We ran PBEsol on V2Al (I4/mcm) (remark: without LO-TO splitting) and found that its ω_max(Γ) is 539 cm^-1.
We ran HSE06 on Ni₃AuC (Pm-3m, no. 221) and found that its calculated band gap is 0.00 eV.